Simulation summary

compound, theory, remark, result
amorphous 33ZnO-27SnO2-21MgO-19GeO2 (mol%), r2SCAN, a learned potential made the glass, static dielectric constant 12.9
amorphous Al36La36Hf22Ti6 oxide, r²SCAN with HSE06's shift, a learned potential made the glass, calculated Tauc-plot optical bandgap 5.10 eV; optical constant n at 633 nm 1.947
amorphous 27.9Al2O3-52.9HfO2-19.1La2O3 (mol%), r²SCAN+rVV10, a learned potential made the glass, dens. 6.449 g/cm³; Young modulus 117 GPa; avg. CN of cations 5.84; mean bond length 2.152 angstrom; energy of formation from the elements -3.57 eV/atom
amorphous Si42C58 (mass density 2.608 g cm⁻³), r²SCAN+rVV10, a learned potential made the glass, Young modulus 247 GPa; mean bond length 1.868 angstrom; energy of formation from the elements 0.348 eV/atom; hydrostatic pressure P -8.1 GPa
amorphous Ge13Te37Se50, r2SCAN, a learned potential made the glass, static dielectric constant 17.6
amorphous Si68Ca32 oxynitride with 18% N, r²SCAN with HSE06's shift, a learned potential made the glass, calculated Tauc-plot optical bandgap 5.70 eV; optical constant n at 633 nm 1.671
amorphous Sn54In46 oxide, r2SCAN, a learned potential made the glass, static dielectric constant 16.0
amorphous 68.4HfO2-15.1Nb2O5-9.2Al2O3-7.2La2O3 (mol%), r²SCAN with HSE06's shift, a learned potential made the glass, calculated Tauc-plot optical bandgap 4.66 eV; optical constant n at 633 nm 2.058
amorphous 57.1HfO2-25.4SiO2-5.8La2O3-11.6TiO2 (mol%), r²SCAN with HSE06's shift, a learned potential made the glass, calculated Tauc-plot optical bandgap 4.66 eV; optical constant n at 633 nm 1.949
amorphous La65Zr27Hf8 oxide, r2SCAN, a learned potential made the glass, static dielectric constant 27.2
amorphous 73.4SnO2·15.2In2O3·11.4Ga2O3, r2SCAN, a learned potential made the glass, static dielectric constant 14.1
amorphous 72Nb2O5·28Ta2O5, r²SCAN with HSE06's shift, a learned potential made the glass, calculated Tauc-plot optical bandgap 4.26 eV